DFT results

compound & space group & system & theory & remark & result \\
\hline
Mo$_{2}$V & P$\bar{3}$m1 & - & PBEsol & - & mean atomic volume 14.5 Å^3/atom \\
GaAu$_{2}$CaGe & I4mm & - & PET-OMat-S (machine-learned potential) & without LO-TO splitting & highest-frequency Γ mode without LO–TO splitting 220 cm^-1 \\
GaIn$_{4}$P$_{4}$As & Imm2 & - & GFN1-xTB (tight binding) & - & wavenumber of the lowest-lying optical phonon at the Brillouin zone centre (negative if imaginary) 30.93 cm^-1 \\
GeSi$_{4}$C$_{4}$Sn & I$\bar{4}$ & under uniaxial strain of +0.75% in the [001] direction & optB88-vdW & - & calculated E$_{g}$ 1.18 eV \\
VRuPtAu & Pmmm & -3% biaxial strain in the (100) plane & MACE-MPA-0 (machine-learned potential) & - & mean atomic volume 14.5 Å^3/atom \\
SnPt$_{2}$Mg$_{4}$Ge & P$\bar{6}$m2 & - & PET-MAD-S 1.6 (machine-learned potential) & - & arithmetic mean of the Voigt and Reuss shear moduli 42.21 GPa; Hill-averaged Young's modulus 109.4 GPa; c$_{11}$ 173.9 GPa; c$_{12}$ 103.9 GPa; c$_{13}$ 31.34 GPa; c$_{33}$ 145.8 GPa \\
Cs$_{2}$N$_{3}$I & P4/mbm & in the Rb$_{2}$N$_{3}$I lattice & revM06 & - & calculated min. direct gap 6.762 eV \\
SrCaAu2Ga2 & P-3m1 & - & BEEF-vdW & - & calculated E$_{g}$ 0.00 eV \\
Be3Zn5S7Se & P3m1 & - & HLE16 & - & directional harmonic mean hole mass ⟨1/m$_{h}$*⟩⁻¹ 0.593 m0 \\
ZrFe4Au & F-43m & - & MACE-MPA-0 (machine-learned potential) & - & mean atomic volume 14.2 Å^3/atom \\
RuIr$_{7}$ & P$\bar{6}$m2 & - & PET-OMAD-S (machine-learned potential) & - & formation energy per atom 0.04 eV/atom \\
4H-tin disulfide & P6$_{3}$mc & - & vdW-DF-C09 & - & mean atomic volume 22.6 Å^3/atom \\